Computed values

Task: estimate the HSE result for Ta substituting for Zr in monoclinic ZrO2 (charge 0, spin 1/2, about C1 symmetry, nucleus: O with 3 Zr at 2.17 to 2.25 Å and 1 Ta at 2.23 Å, 2.23 Å from the atom with the most spin).
Answer: oxygen-17 hyperfine interaction tensor eigenvalue closest to zero -0.92 MHz, intermediate-magnitude principal value of the ¹⁷O hyperfine tensor 3.73 MHz, largest-magnitude principal value of the ¹⁷O hyperfine tensor 4.77 MHz and core spin-polarisation contribution to A_iso(¹⁷O) -0.01 MHz

Q: What does HSE give for the complex formed by Ta substituting for Hf and Mg substituting for Hf in monoclinic HfO2 (charge -2, spin 1/2, about C1 symmetry, nucleus: O with 1 Ta at 2.02 Å and 2 Hf at 2.06 to 2.11 Å, 2.02 Å from the atom with the most spin)?
A: The oxygen-17 hyperfine interaction tensor eigenvalue closest to zero is -3.01 MHz, the intermediate-magnitude principal value of the ¹⁷O hyperfine tensor is 5.81 MHz, the largest-magnitude principal value of the ¹⁷O hyperfine tensor is 7.70 MHz and the core spin-polarisation contribution to A_iso(¹⁷O) is 0.74 MHz.

Q: What does HSE give for Hg substituting for Mg in cubic MgO in Fm-3m, no. 225 (charge +1, spin 1/2, about D4h symmetry, nucleus: O with 5 Mg at 1.99 to 2.12 Å and 1 Hg at 2.29 Å, 2.29 Å from the atom with the most spin, mean of 2 alike)?
A: The oxygen-17 hyperfine interaction tensor eigenvalue closest to zero is 9.41 MHz, the intermediate-magnitude principal value of the ¹⁷O hyperfine tensor is 9.41 MHz, the largest-magnitude principal value of the ¹⁷O hyperfine tensor is 15.7 MHz and the core spin-polarisation contribution to A_iso(¹⁷O) is -2.32 MHz.

Task: estimate the HSE result for the complex formed by N substituting for O and Ge substituting for La in hexagonal La2O3 (charge +3, spin 1/2, on the O site with 4 La at a mean 2.39 Å, about C1 symmetry, nucleus: O with 5 La at 2.42 to 2.99 Å, 3.08 Å from the atom with the most spin).
Answer: oxygen-17 hyperfine interaction tensor eigenvalue closest to zero -1.95 MHz, intermediate-magnitude principal value of the ¹⁷O hyperfine tensor -1.99 MHz, largest-magnitude principal value of the ¹⁷O hyperfine tensor -15.4 MHz and core spin-polarisation contribution to A_iso(¹⁷O) 3.77 MHz

Task: estimate the HSE result for the complex formed by interstitial O and La substituting for Al in alpha-Al2O3 in R-3c, no. 167 (charge +2, spin 1, about C1 symmetry, nucleus: O with 1 O at 1.32 Å, 1 Al at 1.79 Å and 1 La at 2.52 Å, part of the defect, 3.96 Å from the atom with the most spin).
Answer: oxygen-17 hyperfine interaction tensor eigenvalue closest to zero 25.2 MHz, intermediate-magnitude principal value of the ¹⁷O hyperfine tensor 25.4 MHz, largest-magnitude principal value of the ¹⁷O hyperfine tensor -114 MHz and core spin-polarisation contribution to A_iso(¹⁷O) 38.6 MHz

Q: What does HSE give for the complex formed by the Cu interstitial and S substituting for O in alpha-quartz SiO2 (charge 0, spin 1/2, about C1 symmetry, nucleus: O with 2 Si at 1.61 to 1.66 Å, 2.86 Å from the atom with the most spin) (remark: this charge is never the stable one)?
A: The oxygen-17 hyperfine interaction tensor eigenvalue closest to zero is -52.3 MHz, the intermediate-magnitude principal value of the ¹⁷O hyperfine tensor is -53.4 MHz, the largest-magnitude principal value of the ¹⁷O hyperfine tensor is -105 MHz and the core spin-polarisation contribution to A_iso(¹⁷O) is 13.4 MHz.

Task: estimate the HSE result for Ge on Y's site next to a vacancy of O in cubic Y2O3 in Ia-3 (charge -2, spin 1/2, on the Y site with 6 O at a mean 2.28 Å, about C1 symmetry, nucleus: O with 3 Y at 2.11 to 2.19 Å, 3.3 Å from the atom with the most spin).
Answer: oxygen-17 hyperfine interaction tensor eigenvalue closest to zero -7.54 MHz, intermediate-magnitude principal value of the ¹⁷O hyperfine tensor -7.62 MHz, largest-magnitude principal value of the ¹⁷O hyperfine tensor -15.6 MHz and core spin-polarisation contribution to A_iso(¹⁷O) 2.02 MHz

Q: What does HSE give for the complex formed by an O vacancy and La substituting for Hf in HfZrO4 in Pc, no. 7 (polar orthorhombic phase, Hf and Zr in alternate (001) planes, charge +2, spin 1/2, on the O site with 2 Hf and 1 Zr at a mean 2.11 Å, about C1 symmetry, nucleus: O with 1 Hf at 2.01 Å, 1 Zr at 2.15 Å and 1 La at 2.46 Å, 2.33 Å from the atom with the most spin) (remark: the defect's images may have set the spin's place)?
A: The oxygen-17 hyperfine interaction tensor eigenvalue closest to zero is 8.65 MHz, the intermediate-magnitude principal value of the ¹⁷O hyperfine tensor is 9.62 MHz, the largest-magnitude principal value of the ¹⁷O hyperfine tensor is -141 MHz and the core spin-polarisation contribution to A_iso(¹⁷O) is 43.0 MHz.

Task: estimate the HSE result for the complex formed by Zn substituting for Ga and Ge substituting for Ga in monoclinic Ga2O3 (charge +1, spin 1/2, on the Ga site with 4 O at a mean 1.84 Å and the Ga site with 4 O at a mean 1.84 Å, about C1 symmetry, nucleus: O with 3 Ga at 1.87 to 2.02 Å, 2.41 Å from the atom with the most spin).
Answer: oxygen-17 hyperfine interaction tensor eigenvalue closest to zero -12.6 MHz, intermediate-magnitude principal value of the ¹⁷O hyperfine tensor -12.7 MHz, largest-magnitude principal value of the ¹⁷O hyperfine tensor -127 MHz and core spin-polarisation contribution to A_iso(¹⁷O) 32.7 MHz

Q: What does HSE give for Si on Ge's site next to a vacancy of Ge in rutile GeO2 in P42/mnm (charge -2, spin 1, about C1 symmetry, nucleus: O with 2 Ge at 1.90 to 1.91 Å, with the most spin)?
A: The oxygen-17 hyperfine interaction tensor eigenvalue closest to zero is 37.2 MHz, the intermediate-magnitude principal value of the ¹⁷O hyperfine tensor is 39.2 MHz, the largest-magnitude principal value of the ¹⁷O hyperfine tensor is -161 MHz and the core spin-polarisation contribution to A_iso(¹⁷O) is 56.5 MHz.

Task: estimate the HSE result for N on B's site next to O on N's site in h-BN in P63/mmc (at the measured lattice, charge 0, spin 1/2, about Cs symmetry, nucleus: O with 2 B at 1.37 Å, part of the defect, 2.3 Å from the atom with the most spin).
Answer: oxygen-17 hyperfine interaction tensor eigenvalue closest to zero -20.0 MHz, intermediate-magnitude principal value of the ¹⁷O hyperfine tensor -20.0 MHz, largest-magnitude principal value of the ¹⁷O hyperfine tensor -33.2 MHz and core spin-polarisation contribution to A_iso(¹⁷O) 2.75 MHz